Calculated properties

ruthenium metal (Ru) [P63/mmc, #194], solute element Mo at the (0001)-oriented free surface, Mo as a ledge adatom at the close-packed B ledge (triangular riser), line density 1/(8.1 Å), unreconstructed (01-19) vicinal face, terraces of mean width 10.5 Å bounded alternately by A and B ledges
functional: RPBE on rescaled PBEsol geometries
Mo magnetic moment: 0.0 μ_B

Cu [Fm-3m], solute Mo on the (111) surface, unreconstructed, with the B step (close-packed, with a triangular microfacet), on the vicinal (332) surface with terraces 11.7 Å wide, one Mo per 7.6 Å of step, with Mo in place of a step-edge Cu atom
functional: r²SCAN+rVV10 on rescaled PBEsol geometries
remark: relaxed with another moment than this method's; a lower electronic state may be missing
Mo magnetic moment: 2.7 μ_B

Ti5Si3 [P63/mcm], Mo on Ti's site, the lowest of the inequivalent sites
functional: r2SCAN meta-GGA
Mo magnetic moment: 0.0 μ_B
relaxation volume: -1.6 Å3
shortest Mo-Ti interatomic distance: 2.54 Å
shortest Mo-Si interatomic distance: 2.61 Å